DFT results

the reaction SiH* → H* + Si* on Ni/Si-terminated NiSi(010) (axes b < a < c) by RPBE//rev-vdW-DF2 -> energy barrier for the surface reaction from the adsorbed initial state 0.22 eV
AlN, B_i defect, +1 charge state, 1 × 10²⁰ defects per cm³, excluding phonon scattering by free carriers by r²SCAN + T-matrix and Boltzmann transport (remark: this method missed its lab check on dopants that give free carriers; the defect's scattering is probably a little low) -> κL (⊥ c, 300 K) 167 W/mK, lattice contribution to the thermal conductivity in the c direction at 300 K 154 W/mK
the gas-phase reaction NH2I → NHI + H by PBE0-D3(BJ) -> initial-state N-H bond length for the ligand that is lost 1.016 Å, total Wiberg-Mayer bond order to the leaving ligand 0.89, relaxed bond stiffness (inverse compliance) of the bond being cleaved 686 N/m, q_Bader(LG), reactant (LG = leaving group) 0.38 e, electronic dissociation energy to frozen fragments 416 kJ/mol
hydroxylated α-cristobalite SiO2(101) with 4.9 single silanols per nm², reaction O-TaCl4* + NH3 → O-TaCl3(NH2)* + HCl (co-reactant's ligand exchange; following O-H* + TaCl5 → O-TaCl4* + HCl; the grafted Ta is bonded to one O and one OH of the surface), 1.63 nm² supercell by transition-state theory on HSE06-D3(BJ)//r²SCAN+rVV10 (remark: r2SCAN+rVV10 missed its lab check on barriers; the products lie above the transition state) -> log10 of the surface reaction rate constant in s⁻¹, starting from the adsorbed state, at 100 °C -6.6, log10 of the surface reaction rate constant in s⁻¹, starting from the adsorbed state, at 200 °C -2.6, log10 of the surface reaction rate constant in s⁻¹, starting from the adsorbed state, at 300 °C -0.1, log10 of the surface reaction rate constant in s⁻¹, starting from the adsorbed state, at 400 °C 1.8
GaN, Fe_i defect, charge +2, spin 2, about Cs symmetry, nucleus: Ga with 4 N at 1.84 to 2.20 Å and 1 Fe at 2.31 Å, 2.31 Å from the atom with the most spin by DD-PBE0 on HSE06 geometries -> ⁶⁹Ga quadrupole coupling constant -56.6 MHz, ∫(ρ↑ − ρ↓) dV over the atom's Voronoi cell -0.006 electrons
gas-phase reaction BiPh3 + HF → BiPh2F + C6H6 by r²SCAN-D4//PBE0-D3(BJ) (remark: not checked against measurements; the barrier from the reactants' complex may be much higher) -> one-step barrier height in enthalpy at 298 K with respect to the free reactants 47.1 kJ/mol
Ge(100)-p(2×2) (clean, buckled dimers), F atom (in F2N; bonded to N; one of 2 alike) of reacted NF3 (split into F2N (on Ge) and F (on Ge)), adsorbate coverage of 0.78 per nm² by PBEsol ΔSCF on r²SCAN+rVV10 geometries (remark: other products may be lower; less sure, as electrons probably drifted into a level that the hole pulls down) -> binding energy Eb of the fluorine 1s level with respect to the vacuum level of the surface without adsorbates (calibrated to one measured line) 690.31 eV
Ce-doped tetragonal ZrO2 (P42/nmc) with 25% of the cation sites substituted, fully relaxed Zr24Ce8O64 supercell, one special quasi-random structure by DFT-LDA -> shortest lattice parameter of the pseudocubic cell 5.117 Å, pseudocubic lattice parameter bpc, with apc ≤ bpc ≤ cpc 5.121 Å, longest cell edge in the pseudocubic setting 5.168 Å
a-In–Ga–Zn–O with cation ratio In:Ga:Zn = 1:3:2, O atom (neighbours Ga at 1.93 Å (which has 5 O), Ga at 1.93 Å (5 O), In at 2.09 Å (5 O); 3.69 Å from the defect) at an O vacancy (charge +1; the missing O was bonded to 1 In, 1 Ga and 1 Zn; nearest metals In at 2.3 Å, Zn at 2.3 Å, Ga at 2.6 Å, Zn at 3.2 Å and Ga at 3.6 Å) by LAK on r²SCAN geometries (remark: not checked against measurements; a learned potential made the glass; it may ionize in a larger cell; this form is never the stable one in HSE06) -> ¹⁷O isotropic hyperfine coupling constant -50.9 MHz, smallest-magnitude ¹⁷O A-tensor principal component -38.9 MHz, intermediate-magnitude ¹⁷O A-tensor principal component -39.5 MHz, oxygen-17 principal hyperfine parameter A of largest magnitude -74.3 MHz
clean Au(111), ordered monolayer of the carboxylic acid C19H38O2 (R-COOH → RCOO* + ½ H2, R = octadecyl) by BEEF-vdW on rev-vdW-DF2 geometries (remark: this kind of calculation missed its lab check; without the herringbone reconstruction) -> surface density that minimises the energy per adsorbed molecule (3.92, 4.58 and 5.49 compared) 4.58 molecules/nm²
first intermediate in the aqueous cleavage of the Si-N bond of SiF-NH at a corner of the cage Si4(NH)6, whose other corners bear H (a cluster model of silicon nitride) by HF, 3 further explicit waters, etchant at 1 mol/L, associative path; at this point: adduct by B3LYP-D4/C-PCM -> distance between the central Si and the leaving N 1.748 Å
a-In–Ga–Zn–O with cation ratio In:Ga:Zn = 3:1:1, Ga atom (bonded to 4 O; 2.57 Å from the defect) at interstitial H (charge +1; as a hydroxyl; nearest metals In at 2.5 Å, Ga at 2.6 Å, In at 2.7 Å, In at 2.7 Å and In at 2.8 Å) by HSE06 on r²SCAN geometries (remark: such values missed their lab check; a learned potential made the glass) -> NQCC C_Q for Ga-71 -12.7 MHz